1. LaYH6O6 (P-6, No. 174), neutral H monovacancy (site 2 of 2), supercell of 28 atoms: hybrid DFT (HSE06) calculated largest energy gap near the Fermi level 2.817 eV, calculated E_gap (HOMO-LUMO) 2.550 eV, M_tot per cell 1 Bohr magnetons, highest spin magnetic moment among all atomic sites 0.720 Bohr magnetons
2. NbP (niobium phosphide) (I4_1md, No. 109), (110) slab, d_slab = 7.0 Å: MACE-MPA-0+D3(BJ) (machine-learned potential) γ_surf 2.67 J/m²
3. Ag2CoSn intermetallic (P4/nmm, No. 129), (100) slab, d_slab = 4.1 Å: DFT-PBE workfunction 4.25 eV
4. SnGeSTe (R3m, No. 160): DFT-PBE formation energy from the elements -0.23 eV per atom